CaGa3Al in I4mm | DFT-LDA | DOS within ~0.2 eV of E_F 0.195 states/eV per atom
Ba2Zn4Bi3P in No. 21 | HSE | cell volume per atom 26.6 Å^3/atom
La3Al in Pm-3m | AM05 | E_form -0.19 eV per atom
MoNiGa in No. 189 | r²SCAN | E_form -0.03 eV per atom
WMoRhCu in Pmmm | r²SCAN | DOS within ~0.2 eV of E_F 0.889 states/eV per atom | Fermi velocity averaged over the Fermi surface 3.768 10⁵ m/s | directionally averaged bare plasma frequency 5.968 eV | directionally averaged resistivity–mean free path product 6.922 10⁻¹⁶ Ω m²
TiAg3 in No. 194, +1% isotropic strain within the (0001) plane | MACE-MPA-0 (machine-learned potential) | strain-induced change in total energy 1.657 meV atom⁻¹ | average of the two in-plane principal stresses (tension taken as positive) 1.472 GPa
YAlSi2O7 in No. 5 | HSE | calculated energy gap 6.74 eV
TiNiC in P-62m | HSE (remark: doubtful: it includes the strain energy of another functional's geometry) | E_form -0.44 eV per atom
Cd4STe3 in No. 31 | optPBE-vdW | harmonic average of the effective mass of holes over crystal directions 0.181 m₀
HfSi2GeSe8 in Cmm2 | GGA-PBEsol | cell volume per atom 22.5 Å^3/atom
Ti3InO in No. 221 | DFT-LDA | DOS within ~0.4 eV of E_F 1.305 states/eV per atom | maximum site-projected spin moment 0.000 μB
TaMoPt2Al4 in Pmmm | BEEF-vdW | DOS within ~0.2 eV of E_F 0.598 states/eV per atom
YIn2Ga2N5 in No. 44 | PET-MAD-S 1.6+D3(BJ) (machine-learned potential) | E_form -0.61 eV per atom
sodium indate in No. 122 | r²SCAN | E_form -1.70 eV per atom
BaNiSn3 in No. 107 | r²SCAN | min. optical phonon freq. at Γ (imag. as negative) 77.13 cm⁻¹
SrBi2O4 in No. 166 | r²SCAN+rVV10 | min. optical phonon freq. at Γ (imag. as negative) 43.32 cm⁻¹
wurtzite beryllium telluride in No. 186, (0001) biaxial strain, ε_∥ = +2.4%, ε_⊥ = 0 | WC | calculated energy gap 2.17 eV; vs experiment: unstrained BeTe (F-43m): band gap = 2.8 eV (indirect)
ThTlInF6 in P-6, +3% biaxial strain in the (0001) plane | r²SCAN | ε_zz (z normal to the (0001) plane) -1.415 %
MoAgPt in No. 107 | PET-OMAD-S (machine-learned potential) | E_form 0.01 eV per atom
B3P2Bi in P3m1 | MGGAC | DOS within ~0.4 eV of E_F 0.070 states/eV per atom
Rb2MgH4 in No. 139 | WC | cell volume per atom 17.2 Å^3/atom
ZrHfS3Te in No. 156, (0001) biaxial strain, ε_∥ = +1%, ε_⊥ = 0 | DFT-LDA | DOS within ~0.2 eV of E_F 0.256 states/eV per atom | strain-induced change in total energy 2.061 meV atom⁻¹ | average of the two in-plane principal stresses (tension taken as positive) 1.403 GPa
TiSi2-type titanium digermanide | r²SCAN | E_form -0.40 eV per atom
Mg3ZrIr4 in No. 123 | LAK | DOS within ~0.2 eV of E_F 0.339 states/eV per atom
VPd7 in No. 139, under uniaxial strain of +2% in the [110] direction, other dimensions fixed | r²SCAN | mean nearest-neighbour distance 2.702 Å | shortest V–neighbor distance in the first coordination shell 2.681 Å | maximum first-shell V–neighbour separation r_max 2.817 Å
Fr2Na3I5 in C2/m | r²SCAN | m_e* 0.31 m₀
K2FeGeTe4 in I-42m, +1% uniaxial strain along [001], other dimensions held | SevenNet-l3i5+D3(BJ) (machine-learned potential) (remark: without LO-TO splitting) | highest optical phonon frequency at Γ 201 cm⁻¹
AlB2-type vanadium diboride | GGA-PBEsol | min. optical phonon freq. at Γ (imag. as negative) 487.8 cm⁻¹
BaCa2As2 in No. 164 | PET-OMAD-S (machine-learned potential) | second-order elastic constant C44 28.04 GPa | ν_H 0.265 | polycrystalline longitudinal sound velocity 4.059 km/s | speed of sound (shear waves, polycrystal) 2.295 km/s | θ_D from elastic constants 239.6 K
CuInSn in No. 166 | HSE | calculated energy gap 0.00 eV
CaPdCuGa2 in I-4m2 | GGA-PBEsol | ρλ figure of merit for basal-plane transport 9.833 10⁻¹⁶ Ω m² | ρ × λ parallel to the c axis 11.45 10⁻¹⁶ Ω m² | ν_H 0.404 | polycrystalline longitudinal sound velocity 3.845 km/s | speed of sound (shear waves, polycrystal) 1.544 km/s | θ_D from elastic constants 198.6 K
Zr2TiSe4Te2 in C2/m | r²SCAN+D3(BJ) | DOS within ~0.2 eV of E_F 0.214 states/eV per atom